| crystal | symmetry | system | theory | result | measured |
|---|---|---|---|---|---|
| Zr2SnS6 | P-3m1 | - | r2SCAN+rVV10 | calculated density 3.976 g/cm³; mean nearest-neighbor separation 2.568 Å; unit cell dimension a 3.670 Å; length of lattice vector c 17.67 Å; mean distance between the zirconium site and the 6 closest atoms 2.565 Å | - |
| CoPd5GeSi2 | Amm2 | - | PBEsol | calculated density 9.696 g/cm³; mean nearest-neighbor separation 2.380 Å; unit cell dimension a 3.585 Å; b 11.11 Å; length of lattice vector c 6.189 Å; mean distance between the cobalt site and the 4 closest atoms 2.301 Å | - |
| HfW2S2Se4 | P3m1 | - | r2SCAN+rVV10 | calculated density 8.087 g/cm³; mean nearest-neighbor separation 2.525 Å; unit cell dimension a 3.458 Å; length of lattice vector c 18.36 Å; mean distance between the tungsten site and the 6 closest atoms 2.531 Å | - |
| SrIr2O6 | P-31m | - | r2SCAN | calculated density 7.441 g/cm³; mean nearest-neighbor separation 2.030 Å; unit cell dimension a 5.306 Å; length of lattice vector c 5.200 Å; mean distance between the strontium site and the 6 closest atoms 2.534 Å | - |
| rock salt CsF | - | +0.8% uniaxial strain along [001] | r2SCAN | calculated density 4.616 g/cm³; mean nearest-neighbor separation 3.002 Å; minimum first-shell coordination distance d_min of F 3.002 Å; longest F bond length in the first coordination shell 3.031 Å; mean ε_trans -0.154 % | unstrained CsF (Fm-3m): density 4.64 g/cm³ (single crystal) |
| AgGeNS | C2/c | - | PBEsol | calculated density 4.822 g/cm³; mean nearest-neighbor separation 1.999 Å; b 10.36 Å; length of lattice vector c 6.923 Å; conventional unit-cell parameter β 102.1 deg; average Ge nearest-neighbor distance 1.830 Å | - |
| MgCdHgS3 | Cm | - | r2SCAN | calculated density 4.869 g/cm³; mean nearest-neighbor separation 2.482 Å; unit cell dimension a 13.64 Å; b 4.130 Å; length of lattice vector c 5.801 Å; conventional unit-cell parameter β 115.2 deg | - |
| LaYRu2Ge2Si4 | Amm2 | - | r2SCAN | calculated density 6.292 g/cm³; mean nearest-neighbor separation 2.503 Å; unit cell dimension a 6.000 Å; b 5.984 Å; length of lattice vector c 10.11 Å; mean La–neighbor distance (17 nearest neighbors) 3.291 Å | - |
| Al4SbAs3 | Pm-3m | - | r2SCAN | calculated density 4.803 g/cm³; mean nearest-neighbor separation 2.698 Å; unit cell dimension a 5.396 Å; mean As–neighbor distance (6 nearest neighbors) 2.698 Å; mean Sb–neighbor distance (6 nearest neighbors) 2.698 Å | - |
| BaLaPt2Bi2 | P-3m1 | - | r2SCAN | calculated density 10.25 g/cm³; mean nearest-neighbor separation 2.968 Å; unit cell dimension a 4.685 Å; length of lattice vector c 9.239 Å; mean distance between the platinum site and the 3 closest atoms 2.737 Å | - |
| CsTlK2I4 | P2/m | - | HSE06 | calculated density 3.921 g/cm³; mean nearest-neighbor separation 3.595 Å; unit cell dimension a 8.945 Å; b 5.158 Å; length of lattice vector c 8.977 Å; conventional unit-cell parameter β 109.3 deg | - |
| V6AgNi | Pm-3 | - | r2SCAN | calculated density 7.356 g/cm³; mean nearest-neighbor separation 2.368 Å; unit cell dimension a 4.741 Å; mean distance between the silver site and the 12 closest atoms 2.673 Å | - |
| Ag2ZnAsS4 | I-42m | - | r2SCAN | calculated density 4.531 g/cm³; mean nearest-neighbor separation 2.396 Å; unit cell dimension a 5.426 Å; length of lattice vector c 12.06 Å; mean distance between the silver site and the 4 closest atoms 2.534 Å | - |
| Zn4SSe2Te | Pmm2 | - | r2SCAN | calculated density 5.174 g/cm³; mean nearest-neighbor separation 2.422 Å; unit cell dimension a 4.042 Å; b 8.097 Å; length of lattice vector c 5.679 Å; mean Zn–neighbor distance (4 nearest neighbors) 2.475 Å | - |
| BiSbTe3 | C2/m | - | r2SCAN+D3(BJ) | calculated density 6.877 g/cm³; mean nearest-neighbor separation 3.039 Å; unit cell dimension a 22.57 Å; b 4.316 Å; length of lattice vector c 7.496 Å; conventional unit-cell parameter β 109.3 deg | - |
| Cu2Ag3 | C2/m | - | r2SCAN | calculated density 9.950 g/cm³; mean nearest-neighbor separation 2.704 Å; unit cell dimension a 8.843 Å; b 3.834 Å; length of lattice vector c 6.201 Å; conventional unit-cell parameter β 134.3 deg | - |